{"formula": "tetragonal Al2PdNi", "sg": "#123", "xc": "r2SCAN", "square root of the Fermi-surface average of v_F² [10⁵ m/s]": 8.92, "plasma frequency for light polarized along a [eV]": 7.45, "plasma frequency along the b axis [eV]": 7.45, "ωp,c [eV]": 7.15}
{"formula": "tetragonal AlCu2Ni3", "sg": "#99", "xc": "r2SCAN", "square root of the Fermi-surface average of v_F² [10⁵ m/s]": 3.58, "plasma frequency for light polarized along a [eV]": 3.97, "plasma frequency along the b axis [eV]": 3.97, "ωp,c [eV]": 2.28}
{"formula": "cubic ordered Sr0.5Ca0.5Al2", "sg": "#216", "xc": "r2SCAN", "square root of the Fermi-surface average of v_F² [10⁵ m/s]": 7.96, "plasma frequency for light polarized along a [eV]": 5.63, "plasma frequency along the b axis [eV]": 5.63, "ωp,c [eV]": 5.63}
{"formula": "orthorhombic Al2NiEr", "sg": "#63", "xc": "r2SCAN", "square root of the Fermi-surface average of v_F² [10⁵ m/s]": 5.27, "plasma frequency for light polarized along a [eV]": 4.88, "plasma frequency along the b axis [eV]": 3.80, "ωp,c [eV]": 3.17}
{"formula": "orthorhombic Al4NiHo", "sg": "#63", "xc": "r2SCAN", "square root of the Fermi-surface average of v_F² [10⁵ m/s]": 6.17, "plasma frequency for light polarized along a [eV]": 5.22, "plasma frequency along the b axis [eV]": 2.91, "ωp,c [eV]": 4.82}
{"formula": "tetragonal Ga2Co5Mn", "sg": "#139", "xc": "r2SCAN", "square root of the Fermi-surface average of v_F² [10⁵ m/s]": 6.35}
{"formula": "orthorhombic Al4RhBa", "sg": "#51", "xc": "r2SCAN", "square root of the Fermi-surface average of v_F² [10⁵ m/s]": 5.54, "plasma frequency for light polarized along a [eV]": 3.20, "plasma frequency along the b axis [eV]": 4.05, "ωp,c [eV]": 2.93}
{"formula": "orthorhombic Al7Cu5Hf", "sg": "#44", "xc": "r2SCAN", "square root of the Fermi-surface average of v_F² [10⁵ m/s]": 6.41, "plasma frequency for light polarized along a [eV]": 5.03, "plasma frequency along the b axis [eV]": 3.90, "ωp,c [eV]": 3.42}